Calculated properties

When lithium hexafluorostannate (Li2SnF6) (P-31m) is calculated with GGA-PBEsol, the formation enthalpy is -2.76 eV/atom.

When AgH2N (P-421m) is calculated with SevenNet-l3i5+D3(BJ) (machine-learned potential), the formation enthalpy is 0.15 eV/atom.

We ran vdW-DF-cx on FeGa (P6/mmm) and found that its formation enthalpy is -0.12 eV/atom.

We ran BEEF-vdW on Cs2N2Te (R-3m) and found that its formation enthalpy is -0.70 eV/atom.

When LaLuPS (R3m) is calculated with PET-OMAD-S (machine-learned potential), the formation enthalpy is -1.75 eV/atom.

We ran SG4 on AgCuSn (Cc) (remark: doubtful: it includes the strain energy of another functional's geometry) and found that its formation enthalpy is 0.03 eV/atom.

When CoMo2Rh (Pmmm) is calculated with LDA (remark: doubtful: it includes the strain energy of another functional's geometry), the formation enthalpy is -0.10 eV/atom.

When BaGe3SnSr3 (Pmm2) is calculated with GGA-PBEsol, the formation enthalpy is -0.66 eV/atom.

We ran SOGGA on Nb3Pt2Ta3 (Pmm2) and found that its formation enthalpy is -0.43 eV/atom.

We ran HSE on LaRbSeTe (R3m) and found that its formation enthalpy is -1.86 eV/atom.

When Al3In5P8 (R3m) is calculated with PET-MAD-S 1.6 (machine-learned potential), the formation enthalpy is -0.48 eV/atom.

When Cu2GaTi (Fm-3m) is calculated with LDA, the formation enthalpy is -0.29 eV/atom.